compound	space group	case	method	remark	result
fct PtFe	-	under an applied pressure of 8 GPa	PBEsol+DMFT	-	largest lasting moment of a d shell in the paramagnet 2.415 μB; largest instantaneous moment of a d shell 2.709 μB
tetragonal Ni2FeTa	P4/mmm, no. 123	-	DFT-PBEsol	-	density of states within about 0.2 eV of the Fermi level 0.900 states/eV per atom; mean Fermi velocity 1.848 10⁵ m/s; spin polarisation near the Fermi level -72.69 %; largest spin moment on one atom 0.847 μB
orthorhombic ordered Zn0.4Hg0.6S0.4Te0.6	Imm2, no. 44	under an applied pressure of 6 GPa	DFT-r2SCAN	-	lattice constant a 3.902 Å; lattice constant b 5.600 Å; lattice constant c 20.11 Å; density 8.912 g/cm³; mean distance to the nearest neighbour 2.674 Å; mean distance from the Zn site to its 6 nearest neighbours 2.777 Å
β-InSe	P6_3/mmc, no. 194	+2% (0001) biaxial strain	r²SCAN+D3(BJ)	-	lowest optical phonon at the zone centre (negative if imaginary) 16.83 cm⁻¹
tetragonal Co4Rh3Ni	P4mm, no. 99	uniaxial strain ε = -2.25% along [110]	PBEsol+DMFT	-	largest lasting moment of a d shell in the paramagnet 0.871 μB; largest instantaneous moment of a d shell 1.671 μB; mass enhancement of the quasiparticles 2.093
orthorhombic Al4InP4N	Imm2, no. 44	-	DFT-r2SCAN	-	volume 19.1 Å³/atom
monoclinic Cu2Ni3Co3Nb4	Pm, no. 6	+0.8% (001) biaxial strain	DFT-PBEsol	-	density of states within about 0.4 eV of the Fermi level 1.249 states/eV per atom; energy relative to the unstrained cell 2.068 meV/atom; mean in-plane stress, positive in tension 3.249 GPa
LaRuAuGa2	P4/nmm	-	r²SCAN+rVV10	-	density of states within about 0.2 eV of the Fermi level 0.694 states/eV per atom
triclinic C10H7F2N3O	P-1, no. 2	under an applied pressure of 2 GPa	HSE03	-	calculated smallest direct gap 3.887 eV
rhombohedral ordered CuCdP0.5Sb0.5	R3m, no. 160	-	DFT-PBEsol	-	density of states within about 0.2 eV of the Fermi level 0.263 states/eV per atom
tetragonal Pd5Pt2Fe7	P4/mmm, no. 123	keeping the Fe7Pt2Ni5 lattice	DFT-PBEsol	-	density of states within about 0.4 eV of the Fermi level 0.765 states/eV per atom; spin polarisation near the Fermi level -20.03 %; largest spin moment on one atom 2.664 μB
tetragonal CoOsCaC2	I-4m2, no. 119	-	PET-OMat-S (machine-learned potential)	without LO-TO splitting	top optical phonon 569 cm-1
rhombohedral CoRhTiGe	R3m, no. 160	-1.6% (0001) biaxial strain	DFT-PBEsol	doubtful	energy relative to the unstrained cell 7.742 meV/atom
rhombohedral Co4NiGe2	R-3m, no. 166	-0.75% (0001) biaxial strain	DFT-PBEsol	-	calculated band gap 0.00 eV
monoclinic GaCd2AgSe4	Cm, no. 8	-1% (010) biaxial strain	DFT-r2SCAN	-	energy relative to the unstrained cell 1.317 meV/atom; mean in-plane stress, positive in tension -0.699 GPa
hexagonal ordered Hf0.5Ti0.5As0.5Sb0.5	P6_3mc, no. 186	-	PET-MAD-S 1.6 (machine-learned potential)	-	volume 21.1 Å³/atom